Within rev-vdW-DF2, NbF5 adsorbed on the Si-terminated NbSi2(10-12) surface pre-covered by 9.8 H nm⁻² (1.53 nm² surface supercell) (remark: it may split as it lands) is found to have a net adsorbate charge (Bader partitioning of the electron density) of -0.16 e, an adsorption-induced work function change of 0.44 eV and a wavenumber of the stiffest harmonic adsorbate mode of 687 cm-1.
Within rev-vdW-DF2, Al(C2H5)F/D0_23-ZrAl3(110) (Al-terminated) is found to have a net adsorbate charge (Bader partitioning of the electron density) of -0.55 e, an adsorption-induced work function shift Δφ for a surface area of 1.47 nm² per adsorbate of 0.03 eV and a wavenumber of the stiffest harmonic adsorbate mode of 2976 cm-1.
Within rev-vdW-DF2, SiH2Cl2 adsorbed on Ni/Si-terminated NiSi(010) (axes b < a < c) (remark: an adsorbate has partly split) is found to have a net adsorbate charge (Bader partitioning of the electron density) of -1.03 e, an adsorption-induced work function shift Δφ for a surface area of 1.16 nm² per adsorbate of -0.21 eV and a wavenumber of the stiffest harmonic adsorbate mode of 2135 cm-1.
cyclo[CH(SiI)CHCHCHCH] adsorbed on Mo/Si-terminated tetragonal MoSi2(110) was studied in rev-vdW-DF2 (remark: some starts fell apart, so it may be short-lived), where its net adsorbate charge (Bader partitioning of the electron density) equals -1.59 e, its adsorption-induced work function shift Δφ for a surface area of 1.25 nm² per adsorbate equals -0.28 eV and its wavenumber of the stiffest harmonic adsorbate mode equals 3088 cm-1.
N2H4 on Mo(321) with 6.3 preadsorbed Br atoms per nm² (1.11 nm² surface supercell) was studied in rev-vdW-DF2, where its net adsorbate charge (Bader partitioning of the electron density) equals 0.09 e, its adsorption-induced work function change equals -0.33 eV and its wavenumber of the stiffest harmonic adsorbate mode equals 3339 cm-1.
Within rev-vdW-DF2, CH3 on Ru(0001) at an initial Cp coverage of 1.3 nm⁻² (1.59 nm² surface supercell) is found to have a net adsorbate charge (Bader partitioning of the electron density) of -0.32 e, an adsorption-induced work function change of -0.17 eV and a wavenumber of the stiffest harmonic adsorbate mode of 2769 cm-1.
Ta(NMe2)5 adsorbed on fluorinated rutile SnO2(110), with 4.7 terminal F and 4.7 bridging F per nm² (0.78 intact molecules per nm²) was studied in r2SCAN+rVV10 (remark: the gap nearly closes, so it's sensitive to the cell and method), where its Bader net charge on the adsorbed molecule or its fragments equals 0.98 e, its adsorbate-induced shift of the vacuum level equals -4.10 eV and its magnitude of the net Hirshfeld spin moment on the adsorbate equals 0.98 Bohr magnetons.
CH3N(CH2)CH2CH2N(CH3)CH3(ads) on CoSi2(110) with Co/Si termination was studied in rev-vdW-DF2, where its net adsorbate charge (Bader partitioning of the electron density) equals -0.60 e, its adsorption-induced work function shift Δφ for a surface area of 1.21 nm² per adsorbate equals -1.55 eV and its wavenumber of the stiffest harmonic adsorbate mode equals 3037 cm-1.
Within rev-vdW-DF2, an adsorbed H atom on the Si-terminated Mo3Si(110) surface precovered with 8.9 F atoms/nm² (1.35 nm² surface supercell) (remark: the surface itself rearranges) is found to have a net adsorbate charge (Bader partitioning of the electron density) of -0.37 e, an adsorption-induced work function change of -0.06 eV and a wavenumber of the stiffest harmonic adsorbate mode of 1206 cm-1.
Within r2SCAN+rVV10, aniline adsorbed on fluorinated bixbyite In2O3(111), with 10.1 F per nm² (0.56 intact molecules per nm²) (remark: one of several forms of this termination; a bond of the surface opens) is found to have a Bader net charge on the adsorbed molecule or its fragments of 0.20 e and an adsorbate-induced shift of the vacuum level of -0.51 eV.
IrCl(CO)3 adsorbed on Si-terminated IrSi(011) (axes b < a < c) precovered with 7.6 CH3 per nm² (1.57 nm² surface supercell) was studied in rev-vdW-DF2 (remark: an adsorbed state may be short-lived), where its net adsorbate charge (Bader partitioning of the electron density) equals -0.04 e, its adsorption-induced work function change equals 0.12 eV and its wavenumber of the stiffest harmonic adsorbate mode equals 2103 cm-1.
(CH3)3CNH2 adsorbed on Ir(111) precovered with 3.1 acac per nm² (1.61 nm² cell, acac: acetylacetonate) was studied in rev-vdW-DF2 (remark: the layer rearranges into a higher form than its reference, and a lower one may exist; the layer has a lower arrangement that the search missed; the search may have missed a lower arrangement of the layer), where its net adsorbate charge (Bader partitioning of the electron density) equals 0.23 e, its adsorption-induced work function change equals -0.11 eV and its wavenumber of the stiffest harmonic adsorbate mode equals 3299 cm-1.
SiMe4 adsorbed on amorphous Al2O3 with 7.2 F per nm² (0.90 intact molecules per nm²) was studied in r2SCAN+rVV10 (remark: one small patch, and a learned potential made the glass; the surface is metastable, as it has a lower form), where its Bader net charge on the adsorbed molecule or its fragments equals 0.04 e and its adsorbate-induced shift of the vacuum level equals -0.65 eV.
CoCp2 adsorbed on Co/Si-terminated CoSi(100) precovered with 14.1 Si per nm² (1.56 nm² surface supercell) was studied in rev-vdW-DF2, where its net adsorbate charge (Bader partitioning of the electron density) equals -0.38 e, its adsorption-induced work function change equals -0.65 eV and its wavenumber of the stiffest harmonic adsorbate mode equals 3155 cm-1.
Within rev-vdW-DF2, Si2Cl6 adsorbed on Si-terminated TaSi2(10-12) precovered with 6.5 CH3 per nm² (1.53 nm² cell) (remark: the surface itself rearranges) is found to have a net adsorbate charge (Bader partitioning of the electron density) of -0.01 e, an adsorption-induced work function change of -0.10 eV and a wavenumber of the stiffest harmonic adsorbate mode of 591 cm-1.
Within rev-vdW-DF2, TiCpCl adsorbed on Si/Ti-terminated Ti5Si3(0001) (remark: the program warned about an electronic state) is found to have a net adsorbate charge (Bader partitioning of the electron density) of -0.65 e, an adsorption-induced work function shift Δφ for a surface area of 1.44 nm² per adsorbate of -0.34 eV and a wavenumber of the stiffest harmonic adsorbate mode of 3111 cm-1.
Within rev-vdW-DF2, AlCl3 adsorbed on Al-terminated Al3Ta(110) precovered with 8.6 F per nm² (1.4 nm² cell) (remark: the surface itself rearranges) is found to have a net adsorbate charge (Bader partitioning of the electron density) of 0.00 e, an adsorption-induced work function change of 0.27 eV and a wavenumber of the stiffest harmonic adsorbate mode of 585 cm-1.
Ni(CH3CH(CH2)NCHCHNCH(CH3)CH3) adspecies on the Al-terminated (100) surface of NiAl was studied in rev-vdW-DF2, where its net adsorbate charge (Bader partitioning of the electron density) equals -3.69 e, its adsorption-induced work function shift Δφ for a surface area of 1.49 nm² per adsorbate equals -0.60 eV and its wavenumber of the stiffest harmonic adsorbate mode equals 3013 cm-1.
W(NtBu)2(NMe2)2 adsorbed on bare Al(111) (0.69 intact molecules per nm²) was studied in r2SCAN+rVV10 (remark: some Bader basins are ill defined), where its Bader net charge on the adsorbed molecule or its fragments equals -0.79 e.
iPrOH adsorbed on fluorinated monoclinic ZrO2(-111), with 18.0 F per nm² (0.75 intact molecules per nm²) was studied in r2SCAN+rVV10 (remark: the surface is metastable, as it has a lower form; a bond of the surface opens), where its Bader net charge on the adsorbed molecule or its fragments equals 0.11 e and its adsorbate-induced shift of the vacuum level equals -0.68 eV.
Within r2SCAN+rVV10, HfCp(NMe2)3 adsorbed on bare monoclinic HfO2(001) (coverage 0.95 per nm², intact) (remark: partly dissociated, with a bond stretched by over 18%; the surface is metastable, as it has a lower form; a bond of the surface opens) is found to have a Bader net charge on the adsorbed molecule or its fragments of 0.15 e and an adsorbate-induced shift of the vacuum level of -0.73 eV.
Al(C2H5)3 on Al-terminated RuAl(100) with a preadsorbed CO density of 7.4 × 10¹⁴ cm⁻² (1.07 nm² surface supercell) was studied in rev-vdW-DF2 (remark: the layer rearranges into a lower form than its reference), where its net adsorbate charge (Bader partitioning of the electron density) equals 0.01 e, its adsorption-induced work function change equals 0.16 eV and its wavenumber of the stiffest harmonic adsorbate mode equals 3015 cm-1.
Within rev-vdW-DF2, SiHCl2 adsorbed on Si-terminated C54-TiSi2(111) precovered with 3.9 (Cp) per nm² (1.82 nm² surface supercell) (remark: the layer has a lower arrangement that the search missed) is found to have a net adsorbate charge (Bader partitioning of the electron density) of -0.53 e, an adsorption-induced work function change of 0.16 eV and a wavenumber of the stiffest harmonic adsorbate mode of 2137 cm-1.
Within rev-vdW-DF2, SiH3SiH2SiH2 adsorbed on Si-terminated MnP-type RhSi(011) (axes b < a < c) precovered with 4.4 CH2CHCH2 per nm² (1.58 nm² surface supercell) (remark: a bond is so stretched that an adsorbate may be little more than its pieces; the layer rearranges into a higher form than its reference, and a lower one may exist) is found to have a net adsorbate charge (Bader partitioning of the electron density) of 0.44 e, an adsorption-induced work function change of -0.12 eV and a wavenumber of the stiffest harmonic adsorbate mode of 2151 cm-1.